Formula & Space group & System & Functional & Remark & Isotropic ²⁹Si hyperfine coupling a [MHz] & Axial ²⁹Si hyperfine coupling b (A∥ = a + 2b) [MHz] \\
\hline
Si2N2O & Cmc21 & P on Si's site next to interstitial H, charge -1, spin 1/2, about C1 symmetry, nucleus: Si with 1 O at 1.62 Å and 3 N at 1.73 to 1.74 Å, 3.11 Å from the atom with the most spin & r2SCAN on HSE06 geometries & this charge is never the stable one; the isotropic part lacks core polarization & -19.2 & -1.65 \\
diamond cubic silicon & - & Al_Si-Va_Si pair, charge -1, spin 1, about D3d symmetry, nucleus: Si with 3 Si at 2.35 to 2.41 Å and 1 Al at 2.76 Å, with the most spin, mean of 6 alike & DD-PBE0 on HSE06 geometries & the ground state is unsure; the isotropic part lacks core polarization & -76.9 & -9.28 \\
zincblende SiGe & - & Va_Si, an ordered alloy, charge -1, spin 3/2, about Td symmetry, nucleus: Si with 4 Ge at 2.40 to 2.42 Å, 2.42 Å from the atom with the most spin, mean of 12 alike & PBEsol on HSE06 geometries & the isotropic part lacks core polarization & -6.59 & -1.73 \\
monoclinic HfO2 & P21/c & Si on Hf's site, charge +1, spin 1/2, about C1 symmetry, nucleus: Si with 5 O at 1.71 to 1.88 Å, part of the defect, 2.76 Å from the atom with the most spin & PBEsol on HSE06 geometries & the isotropic part lacks core polarization & 14.1 & -0.47 \\
β-silicon nitride & P6_3/m, hexagonal & Zn_Si, charge 0, spin 1, about Cs symmetry, nucleus: Si with 4 N at 1.72 to 1.75 Å, 1.75 Å from the atom with the most spin, mean of 2 alike & HSE06 & the isotropic part lacks core polarization & 14.5 & 0.11 \\
4H-SiC & P63mc & Al on Si's site next to interstitial O, 4H polytype, charge 0, spin 1/2, on the quasi-cubic site of Si, about Cs symmetry, nucleus: Si with 4 C at 1.87 to 1.89 Å, 4.48 Å from the atom with the most spin, mean of 2 alike & HSE06 & the isotropic part lacks core polarization & -10.2 & -1.43 \\
HfSiO4 & I41/amd & N on O's site next to a vacancy of O, charge +2, spin 1/2, about Cs symmetry, nucleus: Si with 3 O at 1.63 Å and 1 N at 1.77 Å, 1.77 Å from the atom with the most spin & r2SCAN on HSE06 geometries & the isotropic part lacks core polarization & 32.9 & 0.90 \\
α-quartz silica & P3_221, trigonal & Tc_Si, charge +2, spin 1/2, about C2 symmetry, nucleus: Si with 4 O at 1.60 to 1.64 Å, 4.39 Å from the atom with the most spin, mean of 2 alike & DD-PBE0 on HSE06 geometries & the isotropic part lacks core polarization & -0.16 & -0.18 \\